Computed values

r²SCAN run on GaAl2CrS6 (C2/c) finished: per-atom electron population of the occupied Ga(4s) states = 1.0, centre of gravity of the occupied Ga 4s states with respect to the top of the valence band = -7.54 eV, per-atom electron population of the occupied Ga(4p) states = 1.7, per-atom electron population of the occupied Al(3p) states = 1.6, per-atom electron population of the occupied Cr(3d) states = 4.6, centre of gravity of the occupied Cr 3d states with respect to the top of the valence band = -2.26 eV
r²SCAN shifted to the HSE06 gap+SOC run on C3H6BiN9O (P21/c) finished: refractive index n (λ → ∞) = 2.05, optical permittivity ε_opt = 4.19, real refractive index (589 nm) = 2.17, birefringence in the long-wavelength limit = 0.592, refractive-index anisotropy at 589 nm = 0.692, ν_d = 10
r²SCAN run on Al2GeO4 (Ama2) finished: energy separation between the two highest valence bands = 0.16 eV
r²SCAN+U+rVV10 run on MgCrCl4 (C2/c) finished: per-atom electron population of the occupied Cr(3d) states = 4.6, centre of gravity of the occupied Cr 3d states with respect to the top of the valence band = -2.00 eV, per-atom electron population of the occupied Cl(3p) states = 5.6, centre of gravity of the occupied Cl 3p states with respect to the top of the valence band = -4.02 eV
r²SCAN run on Sr3Pd4Al7 (C2/m) finished: CIE L* = 78, colour parameter a* = 0.00, CIE b* = 8, CIE 1976 a,b chroma = 8
r²SCAN+rVV10 run on InAsSe (Pnma) finished: per-atom electron population of the occupied In(5s) states = 1.1, centre of gravity of the occupied In 5s states with respect to the top of the valence band = -5.67 eV, per-atom electron population of the occupied In(5p) states = 1.6, per-atom electron population of the occupied As(4s) states = 1.7, centre of gravity of the occupied As 4s states with respect to the top of the valence band = -10.01 eV, per-atom electron population of the occupied As(4p) states = 3.3
r²SCAN run on CaLaNi8C2 (P6/mmm) finished: average Bader charge of Ca = 1.30 e, average Bader charge of La = 1.41 e, average Bader charge of Ni = -0.09 e, average Bader charge of C = -0.98 e
HSE run on Fr3CrF6 (Fm-3m) finished: calculated energy band gap = 5.6 eV
r²SCAN+rVV10 run on C12H15NO5S (P21) finished: per-atom electron population of the occupied C(2p) states = 2.8, centre of gravity of the occupied C 2p states with respect to the top of the valence band = -4.66 eV, per-atom electron population of the occupied H(1s) states = 0.7, centre of gravity of the occupied H 1s states with respect to the top of the valence band = -5.37 eV, per-atom electron population of the occupied O(2p) states = 4.6, centre of gravity of the occupied O 2p states with respect to the top of the valence band = -3.80 eV
r²SCAN run on Mg2Rh2Zn (P4/mbm) finished: free-carrier plasma frequency = 2.90 eV, √⟨v_F²⟩ = 3.88 ×10⁵ m/s, product of resistivity and mean free path = 27.1 ×10⁻¹⁶ Ω m², ω_p,min = 2.16 eV, maximum Drude plasma frequency = 3.98 eV, figure of merit ρλ along the optimal transport axis = 16.2 ×10⁻¹⁶ Ω m²
r²SCAN run on YMg6Ag4 (P-6m2) finished: electronic density of states at the Fermi level N(E_F) = 0.49 per eV per atom
r²SCAN run on InRuO4 (P21/c) finished: B/G = 2.42, longitudinal sound velocity v_L = 6.85 km s⁻¹, shear-wave speed c_s = 3.53 km s⁻¹, average speed of sound = 3.95 km s⁻¹, Debye temperature θ_D = 518 K, minimal lattice thermal conductivity (k_min) = 1.5 W/(m·K)